DFT results

bare a-Al2O3, reaction aniline → NHPh* + H* (by N-H scission), surface cell area 1.11 nm²; r²SCAN+rVV10 (remark: one patch of a glass that a learned potential made); d_TS(H–O) of the bond formed in the reaction 1.25 Å; d_TS(N–Al) of the bond formed in the reaction 1.93 Å; d_TS(N–H) of the bond cleaved in the reaction 1.31 Å; minimum possible magnitude of the transition state's imaginary frequency 1211 cm⁻¹; zero-point energy difference between the transition state and the separated reactants -0.08 eV
gaseous AuMe2, name: dimethylgold; ωB97X-D3(BJ); Au(center)–C(ligand) distance 2.078 Å; C–Au–C interatomic angle 142 deg